Calculated properties

| Crystal | Symmetry | Method | Result |
|---|---|---|---|
| Ga<sub>13</sub>C<sub>2</sub> | #166 | DFT (r2SCAN) | c<sub>33</sub> 141.6 GPa; c<sub>44</sub> 34.92 GPa; Poisson's ratio (Hill) 0.295; longitudinal wave velocity of the polycrystalline aggregate 4.830 km s⁻¹; polycrystalline shear wave velocity 2.606 km s⁻¹; Θ<sub>D</sub> (elastic) 322.2 K |
| Sc<sub>3</sub>PdGa<sub>5</sub> | #189 | DFT (PBEsol) | c<sub>33</sub> 181.0 GPa; c<sub>44</sub> 87.67 GPa; Poisson's ratio (Hill) 0.232 |
| Ti4GaC2S | P-6m2 | DFT (PBEsol) | c<sub>33</sub> 312.2 GPa; c<sub>44</sub> 137.0 GPa; Poisson's ratio (Hill) 0.189; longitudinal wave velocity of the polycrystalline aggregate 8.121 km s⁻¹; polycrystalline shear wave velocity 5.030 km s⁻¹; Θ<sub>D</sub> (elastic) 707.1 K |
| LaTa<sub>2</sub>Ir<sub>2</sub> | #139 | DFT (PBEsol) | c<sub>33</sub> 218.1 GPa; c<sub>44</sub> 52.00 GPa; Poisson's ratio (Hill) 0.344 |
| Na<sub>2</sub>ThAs<sub>2</sub> | #164 | DFT (PBEsol) | c<sub>33</sub> 56.41 GPa; c<sub>44</sub> 27.17 GPa; Poisson's ratio (Hill) 0.243; longitudinal wave velocity of the polycrystalline aggregate 3.859 km s⁻¹; polycrystalline shear wave velocity 2.248 km s⁻¹; Θ<sub>D</sub> (elastic) 251.2 K |
| InAlB<sub>4</sub>N<sub>6</sub> | #156 | DFT (PBEsol) | c<sub>33</sub> 689.8 GPa; c<sub>44</sub> 118.4 GPa; Poisson's ratio (Hill) 0.256 |
| Sr<sub>2</sub>RhAuN | #123 | DFT (r2SCAN) | c<sub>33</sub> 292.5 GPa; c<sub>44</sub> 24.36 GPa; Poisson's ratio (Hill) 0.286; longitudinal wave velocity of the polycrystalline aggregate 4.093 km s⁻¹; polycrystalline shear wave velocity 2.240 km s⁻¹; Θ<sub>D</sub> (elastic) 265.8 K |
| CdZnSi<sub>2</sub>As<sub>4</sub> | #82 | DFT (PBEsol) | c<sub>33</sub> 99.21 GPa; c<sub>44</sub> 49.75 GPa; Poisson's ratio (Hill) 0.275; longitudinal wave velocity of the polycrystalline aggregate 4.957 km s⁻¹; polycrystalline shear wave velocity 2.761 km s⁻¹; Θ<sub>D</sub> (elastic) 323.8 K |
| ZrTi2Nb2N5 | I4mm | DFT (PBEsol) | c<sub>33</sub> 564.8 GPa; c<sub>44</sub> 114.2 GPa; Poisson's ratio (Hill) 0.272; longitudinal wave velocity of the polycrystalline aggregate 8.495 km s⁻¹; polycrystalline shear wave velocity 4.756 km s⁻¹; Θ<sub>D</sub> (elastic) 723.0 K |
| LaAuAgGe<sub>2</sub> | #119 | HSE12 | c<sub>33</sub> 152.9 GPa; c<sub>44</sub> 65.20 GPa; Poisson's ratio (Hill) 0.270 |
| ZrAuGe<sub>2</sub> | #129 | DFT (PBEsol) | c<sub>33</sub> 182.4 GPa; c<sub>44</sub> 64.36 GPa; Poisson's ratio (Hill) 0.303; longitudinal wave velocity of the polycrystalline aggregate 4.529 km s⁻¹; polycrystalline shear wave velocity 2.410 km s⁻¹; Θ<sub>D</sub> (elastic) 307.8 K |
| CrIr<sub>5</sub> | #123 | DFT (PBEsol) | c<sub>33</sub> 599.1 GPa; c<sub>44</sub> 259.9 GPa; Poisson's ratio (Hill) 0.246; longitudinal wave velocity of the polycrystalline aggregate 5.701 km s⁻¹; polycrystalline shear wave velocity 3.308 km s⁻¹; Θ<sub>D</sub> (elastic) 457.8 K |
| Pt7Cu5 | P4mm | DFT (PBEsol) | c<sub>33</sub> 254.8 GPa; c<sub>44</sub> 99.49 GPa; Poisson's ratio (Hill) 0.363 |
| Hf<sub>3</sub>Pt<sub>2</sub>NiAl<sub>3</sub> | #189 | DFT (r2SCAN) | c<sub>33</sub> 225.8 GPa; c<sub>44</sub> 112.0 GPa; Poisson's ratio (Hill) 0.284; longitudinal wave velocity of the polycrystalline aggregate 4.921 km s⁻¹; polycrystalline shear wave velocity 2.703 km s⁻¹; Θ<sub>D</sub> (elastic) 350.6 K |
| Au<sub>2</sub>SiTe<sub>4</sub> | #121 | DFT (PBEsol) | c<sub>33</sub> 62.73 GPa; c<sub>44</sub> 16.36 GPa; Poisson's ratio (Hill) 0.379; longitudinal wave velocity of the polycrystalline aggregate 2.557 km s⁻¹; polycrystalline shear wave velocity 1.128 km s⁻¹; Θ<sub>D</sub> (elastic) 123.8 K |
| MgAg<sub>2</sub>I<sub>4</sub> | #121 | DFT (PBEsol) | c<sub>33</sub> 17.73 GPa; c<sub>44</sub> 9.08 GPa; highest Γ-point phonon frequency of the simulation cell 253.6 1/cm; Poisson's ratio (Hill) 0.319; longitudinal wave velocity of the polycrystalline aggregate 2.093 km s⁻¹; polycrystalline shear wave velocity 1.080 km s⁻¹ |
| TiMnSb | P4/nmm | DFT (PBEsol) | c<sub>33</sub> 235.1 GPa; c<sub>44</sub> 22.67 GPa; Poisson's ratio (Hill) 0.329; longitudinal wave velocity of the polycrystalline aggregate 5.048 km s⁻¹; polycrystalline shear wave velocity 2.546 km s⁻¹; Θ<sub>D</sub> (elastic) 332.8 K |
| SrPdRuGe<sub>2</sub> | #119 | DFT (PBEsol) | c<sub>33</sub> 119.8 GPa; c<sub>44</sub> 62.75 GPa; Poisson's ratio (Hill) 0.242; longitudinal wave velocity of the polycrystalline aggregate 4.741 km s⁻¹; polycrystalline shear wave velocity 2.767 km s⁻¹; Θ<sub>D</sub> (elastic) 343.4 K |
| Zr<sub>3</sub>SiS<sub>8</sub> | #164 | DFT (LDA) | c<sub>33</sub> 50.34 GPa; c<sub>44</sub> 10.12 GPa; highest Γ-point phonon frequency of the simulation cell 379.1 1/cm; Poisson's ratio (Hill) 0.269 |
| In<sub>2</sub>GaNSb<sub>2</sub> | #156 | DFT (PBEsol) | c<sub>33</sub> 112.0 GPa; c<sub>44</sub> 20.05 GPa; Poisson's ratio (Hill) 0.331; Vickers hardness predicted by an empirical model 3.208 GPa; longitudinal wave velocity of the polycrystalline aggregate 3.739 km s⁻¹; polycrystalline shear wave velocity 1.879 km s⁻¹ |
| Mg<sub>2</sub>Y<sub>3</sub>Sc | #123 | DFT (PBEsol) | c<sub>33</sub> 45.22 GPa; c<sub>44</sub> 39.48 GPa; Poisson's ratio (Hill) 0.295; longitudinal wave velocity of the polycrystalline aggregate 4.375 km s⁻¹; polycrystalline shear wave velocity 2.358 km s⁻¹; Θ<sub>D</sub> (elastic) 261.4 K |
| RuPb<sub>2</sub> | #140 | HISS | c<sub>33</sub> 170.6 GPa; c<sub>44</sub> 34.07 GPa; highest Γ-point phonon frequency of the simulation cell 194.2 1/cm; Poisson's ratio (Hill) 0.315; longitudinal wave velocity of the polycrystalline aggregate 3.539 km s⁻¹; polycrystalline shear wave velocity 1.839 km s⁻¹ |
| Ti4GaC2As | P-6m2 | DFT (PBEsol) | c<sub>33</sub> 281.2 GPa; c<sub>44</sub> 127.4 GPa; Poisson's ratio (Hill) 0.276; longitudinal wave velocity of the polycrystalline aggregate 6.955 km s⁻¹; polycrystalline shear wave velocity 3.869 km s⁻¹; Θ<sub>D</sub> (elastic) 543.6 K |
| V4Rh4Co | I4/mmm | DFT (PBEsol) | c<sub>33</sub> 324.9 GPa; c<sub>44</sub> 146.8 GPa; Poisson's ratio (Hill) 0.377 |
| Cd<sub>4</sub>SnS<sub>3</sub>Te<sub>2</sub> | #160 | DFT (PBEsol) | c<sub>33</sub> 95.61 GPa; c<sub>44</sub> 30.48 GPa; Poisson's ratio (Hill) 0.330; longitudinal wave velocity of the polycrystalline aggregate 3.916 km s⁻¹; polycrystalline shear wave velocity 1.972 km s⁻¹; Θ<sub>D</sub> (elastic) 230.8 K |
| Li<sub>2</sub>InGaS<sub>4</sub> | #82 | DFT (PBEsol) | c<sub>33</sub> 60.90 GPa; c<sub>44</sub> 28.69 GPa; Poisson's ratio (Hill) 0.311; longitudinal wave velocity of the polycrystalline aggregate 4.590 km s⁻¹; polycrystalline shear wave velocity 2.402 km s⁻¹; Θ<sub>D</sub> (elastic) 289.8 K |
| CoSn<sub>8</sub> | #189 | DFT (PBEsol) | c<sub>33</sub> 75.32 GPa; c<sub>44</sub> 13.96 GPa; Poisson's ratio (Hill) 0.414; longitudinal wave velocity of the polycrystalline aggregate 3.003 km s⁻¹; polycrystalline shear wave velocity 1.149 km s⁻¹; Θ<sub>D</sub> (elastic) 133.8 K |
| Y3Sc2Sb3 | P63/mcm | hybrid DFT (HSE06) | c<sub>33</sub> 147.6 GPa; c<sub>44</sub> 42.13 GPa; Poisson's ratio (Hill) 0.252 |
| RbPbTlBr<sub>6</sub> | #149 | DFT (PBEsol) | c<sub>33</sub> 8.30 GPa; c<sub>44</sub> 4.58 GPa; Poisson's ratio (Hill) 0.359; longitudinal wave velocity of the polycrystalline aggregate 1.784 km s⁻¹; polycrystalline shear wave velocity 0.838 km s⁻¹; Θ<sub>D</sub> (elastic) 82.51 K |
| Cs<sub>3</sub>Ag<sub>3</sub>P<sub>2</sub> | #166 | DFT (r2SCAN) | c<sub>33</sub> 43.13 GPa; c<sub>44</sub> 9.19 GPa; Poisson's ratio (Hill) 0.342; longitudinal wave velocity of the polycrystalline aggregate 2.572 km s⁻¹; polycrystalline shear wave velocity 1.262 km s⁻¹; Θ<sub>D</sub> (elastic) 133.0 K |
| YPt<sub>2</sub>Al | #194 | DFT (PBEsol) | c<sub>33</sub> 199.0 GPa; c<sub>44</sub> 59.99 GPa; Poisson's ratio (Hill) 0.336; longitudinal wave velocity of the polycrystalline aggregate 4.297 km s⁻¹; polycrystalline shear wave velocity 2.135 km s⁻¹; Θ<sub>D</sub> (elastic) 271.1 K |
| La<sub>5</sub>Ag<sub>4</sub>Cu | #123 | DFT (PBEsol) | c<sub>33</sub> 69.10 GPa; c<sub>44</sub> 24.14 GPa; Poisson's ratio (Hill) 0.373; longitudinal wave velocity of the polycrystalline aggregate 3.210 km s⁻¹; polycrystalline shear wave velocity 1.446 km s⁻¹; Θ<sub>D</sub> (elastic) 164.6 K |